Calculated properties

1. C on Si's site with added F near the interface of nitrided SiO2 on the polar faces of 4H-SiC, depth 0.7 Å into 4H-SiC measured from interface 1, the (0001) Si face of 4H-SiC facing nitrided SiO2: hybrid DFT (HSE06) (remark: one site in one model) net spin moment (charge state +2) 1 μB, largest Hirshfeld spin of one atom, on Si (charge state +2) 0.41 μB